{"formula": "bare TaN(100), cubic phase, distorted", "case": "HfCl4 adsorbed on a full inhibitor layer of butylphosphonic acid (bound by BuPO3H2 → PC4H10O3* + ½ H2; 5.2 per nm²), lateral cell area: 1.54 nm²", "xc": "transition-state theory on r2SCAN+rVV10", "remark": "not checked against measurements; includes a change in the slab's buckling; the ideal slab's distortion is peculiar to this cell; with estimated vibrations", "Arrhenius activation energy of molecular desorption (250 °C) [eV]": 0.41, "log10 of the prefactor of molecular desorption in s⁻¹ (250 °C)": 16.5, "log10 of the rate constant of molecular desorption in s⁻¹ (150 °C)": 11.5, "log10 of the rate constant of molecular desorption in s⁻¹ (250 °C)": 12.5}
{"formula": "β-Si3N4(0001) with 6.0 Cl and 6.0 NH per nm²", "case": "tetrakis(dimethylamido)hafnium adsorbed, 1.50 nm² cell, gas at 10 Pa", "xc": "transition-state theory on optB88-vdW//r2SCAN+rVV10", "remark": "not checked against measurements", "log10 of the equilibrium fractional coverage by the intact molecule, ignoring reactions (250 °C)": -8.5}
{"formula": "clean (111) facet of Cu", "case": "reaction NiCp2 → C10H9Ni* + H* (by C-H scission; NiCp2 = bis(cyclopentadienyl)nickel) at a full inhibitor layer of aniline (bound by aniline → C6H6N* + ½ H2; 5.4 per nm²), at a gas pressure of 10 Pa, in a 1.48 nm² simulation cell", "xc": "transition-state theory on optB88-vdW//r2SCAN+rVV10", "remark": "not checked against measurements; a surface atom is drawn up, over an unknown barrier; from a constrained structure, not a true saddle; its electronic state is in doubt; with estimated vibrations", "Arrhenius activation energy of the reaction from the adsorbed state (250 °C) [eV]": 2.81, "log10 of the rate constant of the reaction from the adsorbed state in s⁻¹ (250 °C)": -13.9, "log10 of the reaction probability per collision (250 °C)": -26.5}
{"formula": "bare W(110)", "case": "reaction Hf(MeCp)2Me2 → Hf(MeCp)Me2* + MeCp* (Hf(MeCp)2Me2 = dimethylbis(methylcyclopentadienyl)hafnium) at a full inhibitor layer of acetylacetone (enol) (bound by Hacac → C5H7O2* + ½ H2; 2.7 per nm²), 1.48 nm² cell", "xc": "rev-vdW-DF2//r2SCAN+rVV10", "remark": "not checked against measurements; from a constrained structure, not a true saddle; the inhibitors move aside, over an unknown barrier", "transition-state energy (relative to the separated reactants) [eV]": 6.96, "activation barrier (from the adsorbed state) [eV]": 7.55}
{"formula": "w-CoO(0001) with a bridging OH density of 5.7 × 10¹⁴ cm⁻² (Co native oxide model)", "case": "reaction C3H9Si* + H2O → C3H10OSi + H* at a full inhibitor layer of (dimethylamino)trimethylsilane (bound by SiMe3(NMe2) + H* → SiC3H9* + C2H7N; 2.8 per nm²), lateral cell area: 1.40 nm²", "xc": "HSE06-D3(BJ)//r2SCAN+rVV10", "remark": "r2SCAN+rVV10 missed its lab check on layers' densities and losses", "reaction energy (from the separated reactants to the adsorbed products) [eV]": 0.05, "reaction energy (from the separated reactants to the separated products) [eV]": 0.84, "desorption energy of the gaseous product [eV]": 0.79}
{"formula": "clean TiN (100) facet", "case": "reaction C8H18O3P* + H2 → OctPO3H2 + H* at a full inhibitor layer of octylphosphonic acid (bound by OctPO3H2 → PC8H18O3* + ½ H2; 5.0 per nm²), at a gas pressure of 10 Pa, in a 1.78 nm² simulation cell", "xc": "transition-state theory on optB88-vdW//r2SCAN+rVV10", "remark": "r2SCAN+rVV10 missed its lab check on layers' densities and losses; the saddle may be that of another motion", "log10 of the net rate per site in s⁻¹, ignoring competing reactions (150 °C)": -45.2, "log10 of the net rate per site in s⁻¹, ignoring competing reactions (250 °C)": -34.1, "log10 of the net rate per site in s⁻¹, ignoring competing reactions (350 °C)": -26.6, "log10 of the net rate per site in s⁻¹, ignoring competing reactions (450 °C)": -21.2}
{"formula": "amorphous TiO2 film surface with an areal OH density of 4.1/nm²", "case": "tetrakis(dimethylamido)titanium adsorbed on a full inhibitor layer of acetylacetone (enol) (bound by Hacac + OH* → C5H7O2* + H2O; 2.0 per nm²), less one molecule per cell,, lateral cell area: 1.46 nm²", "xc": "optB88-vdW//r2SCAN+rVV10", "remark": "not checked against measurements; one patch of a glass that a learned potential made", "molecular adsorption energy (negative if bound) [eV]": -1.16}
{"formula": "clean (010) surface of orthorhombic NiSi (Pnma, b < a and b < c)", "case": "reaction Ru(dmbd)(CO)3 → Ru(dmbd)(CO)2* + CO* (Ru(dmbd)(CO)3 = tricarbonyl(2,3-dimethylbutadiene)ruthenium), lateral cell area: 1.13 nm²", "xc": "r2SCAN+rVV10", "remark": "this method missed its lab check on barriers; the slab has a lower form", "transition-state energy (relative to the separated reactants) [eV]": -1.67}
{"formula": "aminated monoclinic HfO2(001) surface with 3.8 NH2 and 3.8 OH groups per nm² (all in bridging sites)", "case": "reaction N-H* + HfCl4 → N-HfCl3* + HCl at a full inhibitor layer of butanethiol (bound by BuSH + NH2* → C4H9S* + NH3; 3.8 per nm²), less one molecule per cell,, lateral cell area: 1.06 nm²", "xc": "ωB97M-V//r2SCAN+rVV10", "remark": "not checked against measurements; an unconfirmed saddle; the slab has a lower form", "transition-state energy (relative to the separated reactants) [eV]": -0.06, "activation barrier (from the adsorbed state) [eV]": 2.32, "shift of the transition-state energy by the inhibitor (inhibited less uninhibited surface, each at its best site) [eV]": 1.01}
{"formula": "amorphous SiO2 film surface with an areal OH density of 4.1/nm²", "case": "reaction O-H* + AlHMe2 → O-AlHMe* + CH4 (AlHMe2 = hydridodimethylaluminium) at a full inhibitor layer of (dimethylamino)trimethylsilane (bound by SiMe3(NMe2) + H* → SiC3H9* + C2H7N; 2.8 per nm²), at a gas pressure of 10 Pa, in a 1.45 nm² simulation cell", "xc": "transition-state theory on optB88-vdW//r2SCAN+rVV10", "remark": "not checked against measurements; one patch of a glass that a learned potential made; the slab has a lower form; with estimated vibrations", "log10 of the net rate per site in s⁻¹, ignoring competing reactions (150 °C)": -2.4, "log10 of the net rate per site in s⁻¹, ignoring competing reactions (250 °C)": -2.4, "log10 of the net rate per site in s⁻¹, ignoring competing reactions (350 °C)": -2.3}
{"formula": "clean (0001) facet of Ru", "case": "tris(acetylacetonato)ruthenium adsorbed on a full inhibitor layer of bis(dimethylamino)dimethylsilane (bound by SiMe2(NMe2)2 → SiC6H17N2* + ½ H2; 1.9 per nm²), less one molecule per cell,, lateral cell area: 1.57 nm²", "xc": "transition-state theory on r2SCAN+rVV10", "remark": "not checked against measurements; it binds more strongly between the inhibitors; rates may be too high at low temperature; with estimated vibrations", "Arrhenius activation energy of molecular desorption (250 °C) [eV]": 1.22, "log10 of the prefactor of molecular desorption in s⁻¹ (250 °C)": 19.6, "log10 of the rate constant of molecular desorption in s⁻¹ (150 °C)": 5.0, "log10 of the rate constant of molecular desorption in s⁻¹ (250 °C)": 7.8, "log10 of the rate constant of molecular desorption in s⁻¹ (350 °C)": 9.7}
{"formula": "hydroxylated hexagonal La2O3(0001) (10.0 OH/nm²)", "case": "reaction [C4H9S]* + Ru(EtCp)2 → EtCp* + [C4H9S]Ru(EtCp) (Ru(EtCp)2 = bis(ethylcyclopentadienyl)ruthenium) at a full inhibitor layer of butanethiol (bound by BuSH + OH* → C4H9S* + H2O; 5.8 per nm²), at a gas pressure of 10 Pa, in a 1.20 nm² simulation cell", "xc": "transition-state theory on optB88-vdW//r2SCAN+rVV10", "remark": "not checked against measurements; crowded by its periodic images; from a constrained structure, not a true saddle; the final products' energy is unknown; the slab has a lower form; the surface has many forms, and lower ones may exist; with estimated vibrations", "log10 of the net rate per site in s⁻¹, ignoring competing reactions (150 °C)": -120.4, "log10 of the net rate per site in s⁻¹, ignoring competing reactions (250 °C)": -97.7, "log10 of the net rate per site in s⁻¹, ignoring competing reactions (350 °C)": -82.2}